ReSSe [Pm] (with the lattice vectors of WSSe) was studied in r2SCAN+D3(BJ), where its DOS within ~0.4 eV of EF equals 0.417 states/eV per atom.